{"compound": "zinc-blende GaP", "space_group": "F-43m", "system": "vacancy of Ga next to interstitial H, charge 0, C3v symmetry", "method": "PBEsol at r²SCAN's lattice", "H–P bond length at the defect (64-site supercell, single k-point) [Å]": 1.442}